Formula, Symmetry, System, Method, Result
Cs3AlF6 (caesium hexafluoroaluminate), R-3, -, r2SCAN, formation energy -3.41 eV per atom
YBaF5, C2/c, -, GW (G0W0 from r2SCAN), calculated least direct gap 11.58 eV; quasiparticle weight at valence top 0.80; quasiparticle weight at conduction bottom 0.88; calculated band gap with spin-orbit coupling 11.58 eV; calculated least direct gap with spin-orbit coupling 11.58 eV
Pt3CoSc4, I4/mmm, -, r2SCAN, interband ε2 (0.5 eV) 66; interband ε2 (0.75 eV) 35; interband ε2 (1 eV) 21; interband ε2 (1.25 eV) 22; interband ε2 (1.5 eV) 16; interband ε2 (2 eV) 12
Sn3Pt2Sr3, C2/m, -, r2SCAN, "electrons per atom (filled shells, Pt 5d) 9.2; band centre from the Fermi level (filled shells, Pt 5d) -3.37 eV; electrons per atom (filled shells, Sn 5s) 1.7; band centre from the Fermi level (filled shells, Sn 5s) -7.24 eV; electrons per atom (filled shells, Sn 5p) 3.3; band centre from the Fermi level (filled shells, Sn 5p) -2.19 eV"
Ti3MgN4, Cmmm, -, r2SCAN, absorption of a small sphere in water (400 to 700 nm) 16 μm²/μm³; absorption of a small sphere in water (700 to 1350 nm) 20 μm²/μm³
ErMn2Si2, I4/mmm, -, r2SCAN, resistivity times mean free path along worst axis 19.6 ×10⁻¹⁶ Ω m²
AgRbCsSb, Ama2, 121Sb Mössbauer spectrum, r2SCAN+rVV10, isomer shift against InSb (Sb) 1.00 mm/s; quadrupole coupling (Sb) 4.12 mm/s; field gradient Vzz (Sb) -9.40 ×10²¹ V/m²; field gradient's asymmetry (Sb) 0.68
Bi3Pd12Mg, P4/mmm, -, r2SCAN, calculated band gap with spin-orbit coupling 0.00 eV
C26H24MnN6O2S2, P-1, -, r2SCAN+rVV10, elastic constant (C45) 2.6 GPa; elastic constant (C46) 2.1 GPa; elastic constant (C56) 3.8 GPa
Sn4Ti6Sc, R-3m, -, r2SCAN, plasma frequency 2.50 eV; rms Fermi velocity 2.64 ×10⁵ m/s; resistivity times mean free path 22.6 ×10⁻¹⁶ Ω m²; lowest plasma frequency 1.78 eV; highest plasma frequency 2.80 eV; resistivity times mean free path along best axis 18.7 ×10⁻¹⁶ Ω m²
VTiLa2N5, Cmc21, -, r2SCAN, formation energy -1.55 eV per atom
Hf(Se2O5)(SeO4), Cc, -, r2SCAN, bulk over shear modulus 2.28; longitudinal sound speed 4.16 km/s; transverse sound speed 2.19 km/s; mean sound speed 2.45 km/s; Debye temperature 290 K; minimum lattice thermal conductivity 0.75 W/(m K)
MoPu3Na4N8, Cm, -, r2SCAN, nearest neighbours (Mo–N) 1.83 Å; nearest neighbours (Pu–N) 2.13 Å; nearest neighbours (Na–N) 2.43 Å
ZrHf4N6, Cmcm, -, r2SCAN, mean Bader charge (Hf) 2.24 e; mean Bader charge (Zr) 2.27 e; mean Bader charge (N) -1.87 e
La2OS2, P21/c, -, r2SCAN, elastic constant (C11) 123 GPa; elastic constant (C12) 63.8 GPa; elastic constant (C13) 43.9 GPa; elastic constant (C22) 123 GPa; elastic constant (C23) 63.5 GPa; elastic constant (C33) 141 GPa
ZnRh2La2, C2/c, -, r2SCAN, "electrons per atom (filled shells, Zn 3d) 9.9; band centre from the Fermi level (filled shells, Zn 3d) -7.18 eV"